An O atom (bonded to 2 In and 1 Ga; to 2 In and 2 Ga without the defect; 2.75 Å from the defect) at an O vacancy holding one H (charge +1; as H on metal; the missing O was bonded to 3 In and 1 Ga; nearest metals In at 2.0 Å, In at 2.1 Å, Ga at 2.4 Å, In at 2.6 Å and In at 3.8 Å) in amorphous InGaO_x (In/Ga = 1/1) was studied in LAK on r²SCAN geometries (remark: such values missed their lab check; a learned potential made the glass), where its ¹⁷O NMR quadrupolar coupling parameter C_Q equals 5.32 MHz.
Within LAK on r²SCAN geometries, an O atom (bonded to 2 Ga and 1 Zn; 3.80 Å from the defect) at an O vacancy with one H 2.6 Å away (charge -1; as H on metal; the missing O was bonded to 4 Zn; the metals nearest to the vacant site are Zn at 1.5 Å, Zn at 1.6 Å, Zn at 1.8 Å, Zn at 2.1 Å and Zn at 3.5 Å) in amorphous GaZnO_x (Ga/Zn = 1/2) (remark: such values missed their lab check; a learned potential made the glass; metals trap two of the electrons, and in HSE06 such forms are almost never as stable as charge +1) is found to have a ¹⁷O NMR quadrupolar coupling parameter C_Q of 3.81 MHz.
An O atom (bonded to 3 In and 1 Zn at 1.93 to 2.30 Å) in amorphous InZnO_x (In/Zn = 2/1) (quenched sample no. 8, free of defects) was studied in r²SCAN with semicore states (remark: such values missed their lab check; a learned potential made the glass), where its ¹⁷O NMR quadrupolar coupling parameter C_Q equals -1.62 MHz.
An O atom (bonded to 2 In; to 3 In without the defect; 1.49 Å from the defect) at interstitial H (charge -1; as a hydroxyl; nearest metals In at 2.3 Å, In at 2.7 Å, In at 2.7 Å, In at 2.8 Å and In at 3.1 Å) in a-In₂O₃ was studied in r²SCAN (remark: such values missed their lab check; a learned potential made the glass; it may ionize in a larger cell; metals trap two of the electrons, and in HSE06 such forms are almost never as stable as charge +1; includes a lasting rearrangement of the glass), where its ¹⁷O NMR quadrupolar coupling parameter C_Q equals -4.24 MHz and its asymmetry parameter η of the electric field gradient tensor equals 0.56.
An O atom (bonded to 2 In and 1 Ga; 2.59 Å from the defect) at two interstitial H from a split H2 (charge 0; as one H on metal and a hydroxyl; the metals nearest to either H are In at 1.7 Å, Zn at 2.5 Å, Ga at 2.6 Å, In at 2.6 Å and Ga at 3.0 Å) in amorphous indium gallium zinc oxide with an atomic ratio of In:Ga:Zn = 2:1:1 was studied in r²SCAN (remark: such values missed their lab check; a learned potential made the glass; the structure isn't a minimum in HSE06), where its ¹⁷O NMR quadrupolar coupling parameter C_Q equals 4.26 MHz and its asymmetry parameter η of the electric field gradient tensor equals 0.72.
Within LAK on r²SCAN geometries, an O atom (bonded to 3 In and 1 Zn; 3.90 Å from the defect) at interstitial H (charge -1; as H on metal; nearest metals In at 1.8 Å, In at 2.3 Å, In at 2.5 Å, In at 3.1 Å and In at 3.1 Å) in amorphous InZnO_x (In/Zn = 5/1) (remark: such values missed their lab check; a learned potential made the glass; usually not the lowest form at this charge; includes a lasting rearrangement of the glass) is found to have a ¹⁷O NMR quadrupolar coupling parameter C_Q of 3.42 MHz.
Within LAK on r²SCAN geometries, an O atom (neighbours Ga at 1.86 Å (which has 4 O), Zn at 1.99 Å (4 O), Zn at 2.02 Å (3 O), Zn at 2.03 Å (5 O); 2.54 Å from the defect) at an O vacancy holding one H (charge +1; as H on metal; the missing O was bonded to 1 In, 1 Ga and 2 Zn; nearest metals Zn at 1.9 Å, Zn at 2.0 Å, Ga at 2.4 Å, In at 2.4 Å and Zn at 2.9 Å) in amorphous indium gallium zinc oxide with an atomic ratio of In:Ga:Zn = 1:3:6 (remark: such values missed their lab check; a learned potential made the glass) is found to have a ¹⁷O NMR quadrupolar coupling parameter C_Q of -1.78 MHz and an asymmetry parameter η of the electric field gradient tensor of 0.84.
An O atom (bonded to 3 Ga; 3.56 Å from the defect) at interstitial H (charge +1; as a hydroxyl; nearest metals Ga at 2.5 Å, Ga at 2.5 Å, Ga at 2.6 Å, Ga at 2.8 Å and Ga at 2.8 Å) in a-Ga₂O₃ was studied in r²SCAN (remark: such values missed their lab check; a learned potential made the glass), where its ¹⁷O NMR quadrupolar coupling parameter C_Q equals 5.38 MHz and its asymmetry parameter η of the electric field gradient tensor equals 0.56.
An O atom (bonded to 3 In and 1 Zn; to 3 In without the defect; 3.28 Å from the defect) at interstitial H (charge +1; as a hydroxyl; nearest metals Ga at 2.5 Å, In at 2.6 Å, Zn at 2.7 Å, In at 2.8 Å and Ga at 2.8 Å) in amorphous indium gallium zinc oxide with an atomic ratio of In:Ga:Zn = 2:3:1 was studied in r²SCAN (remark: such values missed their lab check; a learned potential made the glass), where its ¹⁷O NMR quadrupolar coupling parameter C_Q equals 1.35 MHz and its asymmetry parameter η of the electric field gradient tensor equals 0.67.
An O atom (bonded to 4 Zn; to 5 Zn without the defect; 3.21 Å from the defect) at interstitial H (charge -1; as a hydroxyl; nearest metals Zn at 2.2 Å, Zn at 2.2 Å, Zn at 2.6 Å, In at 2.7 Å and In at 2.9 Å) in amorphous In-Zn oxide (In:Zn = 1:2) was studied in r²SCAN (remark: such values missed their lab check; a learned potential made the glass; it may ionize in a larger cell; metals trap two of the electrons, and in HSE06 such forms are almost never as stable as charge +1), where its ¹⁷O NMR quadrupolar coupling parameter C_Q equals 2.51 MHz and its asymmetry parameter η of the electric field gradient tensor equals 0.37.
An O atom (bonded to 1 Ga and 2 Zn; 2.90 Å from the defect) at an O vacancy holding two H (charge 0; as two H on metals; the missing O was bonded to 2 Ga and 1 Zn; nearest metals Ga at 1.7 Å, Ga at 1.9 Å, Zn at 2.0 Å, Ga at 3.0 Å and Ga at 3.2 Å) in amorphous GaZnO_x (Ga/Zn = 5/1) was studied in LAK on r²SCAN geometries (remark: such values missed their lab check; a learned potential made the glass), where its ¹⁷O NMR quadrupolar coupling parameter C_Q equals 4.80 MHz.
Within HSE06 on r²SCAN geometries, an O atom (bonded to 2 Ga and 2 Zn; 3.94 Å from the defect) at an O vacancy holding one H (charge -1; as H on metal; the missing O was bonded to 3 Ga; nearest metals Ga at 1.5 Å, Ga at 2.0 Å, Zn at 2.7 Å, Ga at 2.8 Å and Zn at 3.4 Å) in amorphous GaZnO_x (Ga/Zn = 2/1) (remark: such values missed their lab check; a learned potential made the glass; metals trap two of the electrons) is found to have a ¹⁷O NMR quadrupolar coupling parameter C_Q of -3.67 MHz.
An O atom (bonded to 2 In, 1 Ga and 1 Zn at 1.91 to 2.24 Å) in amorphous In-Ga-Zn oxide (In:Ga:Zn = 3:2:1) (defect-free, quenched sample 4) was studied in r²SCAN with semicore states (remark: such values missed their lab check; a learned potential made the glass), where its ¹⁷O NMR quadrupolar coupling parameter C_Q equals 3.27 MHz.
Within HSE06 on r²SCAN geometries, an O atom (bonded to 3 In; 3.77 Å from the defect) at an O vacancy holding one H (charge -1; as H on metal; the missing O was bonded to 3 In; nearest metals In at 1.4 Å, In at 2.2 Å, In at 2.6 Å, In at 3.6 Å and Ga at 3.8 Å) in amorphous In-Ga-Zn oxide (In:Ga:Zn = 4:1:1) (remark: such values missed their lab check; a learned potential made the glass; metals trap two of the electrons, and in HSE06 such forms are almost never as stable as charge +1; includes a lasting rearrangement of the glass) is found to have a ¹⁷O NMR quadrupolar coupling parameter C_Q of 5.74 MHz.
Within r²SCAN, an O atom (bonded to 1 In and 3 Ga; 3.44 Å from the defect) at an O vacancy (charge 0; the missing O was bonded to 1 In and 2 Ga; nearest metals Ga at 1.6 Å, In at 1.7 Å, Ga at 1.9 Å, Ga at 3.0 Å and Ga at 3.4 Å) in amorphous InGaO_x (In/Ga = 1/2) (remark: such values missed their lab check; a learned potential made the glass) is found to have a ¹⁷O NMR quadrupolar coupling parameter C_Q of 2.07 MHz and an asymmetry parameter η of the electric field gradient tensor of 0.24.
Within r²SCAN, an O atom (bonded to 1 Ga and 2 Zn; 3.65 Å from the defect) at an O vacancy holding two H (charge +2; as one H on metal and a hydroxyl; the missing O was bonded to 2 Ga and 1 Zn; nearest metals Ga at 1.7 Å, Zn at 2.0 Å, Ga at 2.9 Å, Zn at 3.0 Å and Ga at 3.3 Å) in amorphous Ga-Zn oxide (Ga:Zn = 1:5) (remark: such values missed their lab check; a learned potential made the glass) is found to have a ¹⁷O NMR quadrupolar coupling parameter C_Q of 4.63 MHz and an asymmetry parameter η of the electric field gradient tensor of 0.71.
An O atom (bonded to 2 Ga and 1 Zn; 2.94 Å from the defect) at an O vacancy (charge +2; the missing O was bonded to 1 In and 2 Ga; nearest metals Ga at 2.4 Å, In at 2.5 Å, Ga at 2.5 Å, Zn at 2.9 Å and Zn at 3.3 Å) in amorphous indium gallium zinc oxide with an atomic ratio of In:Ga:Zn = 1:3:2 was studied in LAK on r²SCAN geometries (remark: such values missed their lab check; a learned potential made the glass), where its ¹⁷O NMR quadrupolar coupling parameter C_Q equals 6.13 MHz.
An O atom (bonded to 3 Ga; 2.92 Å from the defect) at an O vacancy holding one H (charge -1; as H on metal; the missing O was bonded to 2 In and 2 Ga; nearest metals In at 1.9 Å, Ga at 1.9 Å, Ga at 2.1 Å, In at 2.6 Å and Ga at 3.5 Å) in amorphous InGaO_x (In/Ga = 2/1) was studied in LAK on r²SCAN geometries (remark: such values missed their lab check; a learned potential made the glass; metals trap two of the electrons, and in HSE06 such forms are almost never as stable as charge +1), where its ¹⁷O NMR quadrupolar coupling parameter C_Q equals 6.65 MHz.
Within LAK on r²SCAN geometries, an O atom (bonded to 3 In and 1 Zn at 1.98 to 2.26 Å) in amorphous In-Zn oxide (In:Zn = 1:3) (defect-free, quenched sample 7) (remark: such values missed their lab check; a learned potential made the glass; the sign means little, as η is near 1) is found to have a ¹⁷O NMR quadrupolar coupling parameter C_Q of 2.11 MHz.
An O atom (bonded to 3 In and 1 Zn; 3.78 Å from the defect) at interstitial H (charge -1; as H on metal; nearest metals In at 1.9 Å, In at 2.2 Å, Ga at 2.9 Å, Zn at 2.9 Å and In at 3.1 Å) in amorphous indium gallium zinc oxide with an atomic ratio of In:Ga:Zn = 10:1:1 was studied in r²SCAN (remark: such values missed their lab check; a learned potential made the glass; usually not the lowest form at this charge), where its ¹⁷O NMR quadrupolar coupling parameter C_Q equals 2.75 MHz and its asymmetry parameter η of the electric field gradient tensor equals 0.35.
An O atom (bonded to 3 In and 1 Zn; 3.26 Å from the defect) at an O vacancy holding one H (charge -1; as H on metal; the missing O was bonded to 1 In and 2 Zn; nearest metals Zn at 1.8 Å, In at 2.4 Å, Zn at 2.4 Å, In at 3.4 Å and Zn at 3.7 Å) in amorphous InZnO_x (In/Zn = 1/1) was studied in r²SCAN (remark: such values missed their lab check; a learned potential made the glass; it may ionize in a larger cell; metals trap two of the electrons, and in HSE06 such forms are almost never as stable as charge +1; the sign means little, as η is near 1), where its ¹⁷O NMR quadrupolar coupling parameter C_Q equals 2.64 MHz and its asymmetry parameter η of the electric field gradient tensor equals 0.95.
An O atom (bonded to 2 In and 2 Ga; 3.09 Å from the defect) at an O vacancy holding one H (charge +1; as H on metal; the missing O was bonded to 3 In; nearest metals In at 2.0 Å, In at 2.1 Å, In at 2.3 Å, Zn at 2.8 Å and Ga at 3.3 Å) in amorphous indium gallium zinc oxide with an atomic ratio of In:Ga:Zn = 3:1:1 was studied in LAK on r²SCAN geometries (remark: such values missed their lab check; a learned potential made the glass; includes a lasting rearrangement of the glass), where its ¹⁷O NMR quadrupolar coupling parameter C_Q equals -1.72 MHz.
Within HSE06 on r²SCAN geometries, an O atom (bonded to 3 In and 1 Zn; 2.61 Å from the defect) at an O vacancy holding one H (charge +1; as H on metal; the missing O was bonded to 3 In and 1 Zn; nearest metals In at 2.0 Å, In at 2.1 Å, Zn at 2.5 Å, In at 2.6 Å and Zn at 3.2 Å) in amorphous In-Ga-Zn oxide (In:Ga:Zn = 2:1:3) (remark: such values missed their lab check; a learned potential made the glass) is found to have a ¹⁷O NMR quadrupolar coupling parameter C_Q of -3.33 MHz.
An O atom (bonded to 1 Ga and 3 Zn; 3.37 Å from the defect) at an O vacancy (charge 0; the missing O was bonded to 2 Ga and 1 Zn; nearest metals Zn at 1.5 Å, Ga at 1.6 Å, Ga at 2.5 Å, Zn at 3.0 Å and Ga at 3.3 Å) in amorphous GaZnO_x (Ga/Zn = 1/1) was studied in r²SCAN (remark: such values missed their lab check; a learned potential made the glass; the sign means little, as η is near 1), where its ¹⁷O NMR quadrupolar coupling parameter C_Q equals 2.35 MHz and its asymmetry parameter η of the electric field gradient tensor equals 0.96.
Within r²SCAN with semicore states, an O atom (bonded to 3 In at 2.06 to 2.14 Å) in amorphous InGaO_x (In/Ga = 3/1) (quenched sample no. 8, free of defects) (remark: such values missed their lab check; a learned potential made the glass) is found to have a ¹⁷O NMR quadrupolar coupling parameter C_Q of 4.75 MHz.
An O atom (bonded to 4 In; 2.80 Å from the defect) at interstitial H (charge -1; as H on metal; nearest metals In at 1.8 Å, In at 1.9 Å, In at 2.8 Å, Ga at 3.1 Å and In at 3.5 Å) in amorphous indium gallium zinc oxide with an atomic ratio of In:Ga:Zn = 5:1:6 was studied in HSE06 on r²SCAN geometries (remark: such values missed their lab check; a learned potential made the glass; usually not the lowest form at this charge; includes a lasting rearrangement of the glass), where its ¹⁷O NMR quadrupolar coupling parameter C_Q equals 3.30 MHz.
Within HSE06 on r²SCAN geometries, an O atom (bonded to 4 Ga; 3.89 Å from the defect) at interstitial H (charge +1; as a hydroxyl; nearest metals Ga at 2.4 Å, Ga at 2.5 Å, Ga at 2.9 Å, In at 3.0 Å and Ga at 3.1 Å) in amorphous InGaO_x (In/Ga = 1/5) (remark: such values missed their lab check; a learned potential made the glass; includes a lasting rearrangement of the glass) is found to have a ¹⁷O NMR quadrupolar coupling parameter C_Q of -2.36 MHz.
An O atom (bonded to 2 Ga and 1 Zn at 1.83 to 1.99 Å) in amorphous In-Ga-Zn oxide (In:Ga:Zn = 1:4:1) (defect-free, quenched sample 3) was studied in LAK on r²SCAN geometries (remark: such values missed their lab check; a learned potential made the glass), where its ¹⁷O NMR quadrupolar coupling parameter C_Q equals 5.40 MHz.
Within r²SCAN, an O atom (bonded to 4 Zn; 3.11 Å from the defect) at interstitial H (charge -1; as a hydroxyl; nearest metals Zn at 2.4 Å, Zn at 2.5 Å, Zn at 2.7 Å, Zn at 2.8 Å and Zn at 2.8 Å) in amorphous In-Zn oxide (In:Zn = 1:5) (remark: such values missed their lab check; a learned potential made the glass; it may ionize in a larger cell; metals trap two of the electrons, and in HSE06 such forms are almost never as stable as charge +1) is found to have a ¹⁷O NMR quadrupolar coupling parameter C_Q of -2.53 MHz and an asymmetry parameter η of the electric field gradient tensor of 0.59.
An O atom (bonded to 2 In and 1 Zn; 3.92 Å from the defect) at interstitial H (charge -1; as a hydroxyl; nearest metals Zn at 2.5 Å, Zn at 2.5 Å, Zn at 2.7 Å, Ga at 2.8 Å and In at 3.1 Å) in amorphous indium gallium zinc oxide with an atomic ratio of In:Ga:Zn = 1:1:2 was studied in r²SCAN (remark: such values missed their lab check; a learned potential made the glass; it may ionize in a larger cell; metals trap two of the electrons, and in HSE06 such forms are almost never as stable as charge +1; includes a lasting rearrangement of the glass), where its ¹⁷O NMR quadrupolar coupling parameter C_Q equals 3.77 MHz and its asymmetry parameter η of the electric field gradient tensor equals 0.67.
An O atom (bonded to 2 In and 2 Zn; 2.79 Å from the defect) at an O vacancy holding one H (charge +1; as H on metal; the missing O was bonded to 1 In and 2 Ga; nearest metals Ga at 1.8 Å, In at 2.3 Å, Zn at 2.8 Å, Zn at 2.8 Å and Zn at 3.1 Å) in amorphous In-Ga-Zn oxide (In:Ga:Zn = 1:2:1) was studied in LAK on r²SCAN geometries (remark: such values missed their lab check; a learned potential made the glass; the sign means little, as η is near 1), where its ¹⁷O NMR quadrupolar coupling parameter C_Q equals -1.88 MHz.